Calculated properties

With PBE+D4, we obtain for ordered AlP0.5As0.5(11-20) (R3m) (7.9 Å slab) an electron affinity of 4.32 eV.
With r2SCAN meta-GGA, we obtain for the (1 0 1) facet of potassium nickel sulfide (KNi2S2) (I4/mmm) (11.0 Å slab) a density of states within about 0.2 eV of the Fermi level of 0.614 states/eV per atom, a spin polarisation near the Fermi level of -27.27 % and a largest spin moment on one atom of 0.978 μB.
Calculations on HfNbMo2Co4Si4 (Pm) with DFT-LDA yield a formation energy of -0.76 eV/atom.
Calculations on ordered Ga0.75Al0.25As0.75Sb0.25 (Cm) with DFT (PBEsol) yield a shortest distance between two atoms of 2.446 Å.